With PET-OMat-S+D3(BJ) (machine-learned potential), we obtain for Sb4Se3 [Pnma] (remark: doubtful: it relaxed to a cell whose proportions differ from the given one's by over 8%) a VRH shear modulus G of 10.54 GPa, an isotropic Young's modulus in the Voigt–Reuss–Hill (VRH) scheme of 27.19 GPa and a Poisson's ratio (Voigt–Reuss–Hill average) of 0.290.
With MACE-MPA-0 (machine-learned potential), we obtain for Ca₂BaO₃ [Immm] a VRH shear modulus G of 40.01 GPa, an isotropic Young's modulus in the Voigt–Reuss–Hill (VRH) scheme of 102.6 GPa, a Poisson's ratio (Voigt–Reuss–Hill average) of 0.282, a longitudinal sound speed in the polycrystalline material of 5.604 km/s, a shear sound speed (polycrystalline) of 3.085 km/s and a Debye temperature ΘD from the average sound velocity of 394.5 K.
Calculations on AuLiH₂ [R-3m] with PBEsol+D3 yield a VRH shear modulus G of 27.22 GPa, an isotropic Young's modulus in the Voigt–Reuss–Hill (VRH) scheme of 69.74 GPa, a C11 of 82.57 GPa, a C12 of 40.03 GPa, a C13 of 27.32 GPa and a C33 of 126.5 GPa.
Calculations on SnMo₃W₃Ge [R3] with PET-MAD-S 1.6 (machine-learned potential) yield a VRH shear modulus G of 122.5 GPa, an isotropic Young's modulus in the Voigt–Reuss–Hill (VRH) scheme of 310.1 GPa, a C11 of 377.3 GPa, a C12 of 134.4 GPa, a C13 of 151.3 GPa and a C33 of 358.3 GPa.
With vdW-DF2, we obtain for HfAg₂Br₆ [P-31m] a VRH shear modulus G of 4.68 GPa, an isotropic Young's modulus in the Voigt–Reuss–Hill (VRH) scheme of 12.74 GPa, a C11 of 31.18 GPa, a C12 of 17.85 GPa, a C13 of 6.38 GPa and a C33 of 20.98 GPa.
Calculations on Bi₄Te₄SeS [P2/m] with rVV10 yield a VRH shear modulus G of 19.45 GPa, an isotropic Young's modulus in the Voigt–Reuss–Hill (VRH) scheme of 49.09 GPa, a highest phonon frequency at q = 0 for the cell used in the calculation of 167.6 cm-1, a Bi₂Te₂Se–Bi₂Te₂S mixing energy (R-3m endmembers as reference) of 2.362 meV per atom and a Poisson's ratio (Voigt–Reuss–Hill average) of 0.262.
With MACE-MPA-0 (machine-learned potential), we obtain for Cu₅V [Cmmm] (remark: not the ground state) a VRH shear modulus G of 49.46 GPa, an isotropic Young's modulus in the Voigt–Reuss–Hill (VRH) scheme of 131.4 GPa, a Poisson's ratio (Voigt–Reuss–Hill average) of 0.329, a longitudinal sound speed in the polycrystalline material of 4.879 km/s, a shear sound speed (polycrystalline) of 2.464 km/s and a Debye temperature ΘD from the average sound velocity of 354.1 K.
With PET-OMat-S (machine-learned potential), we obtain for Cu₂MgSrAs₂ [P-3m1] a VRH shear modulus G of 22.92 GPa, an isotropic Young's modulus in the Voigt–Reuss–Hill (VRH) scheme of 61.53 GPa, a C11 of 163.0 GPa, a C12 of 53.05 GPa, a C13 of 35.13 GPa and a C33 of 70.01 GPa.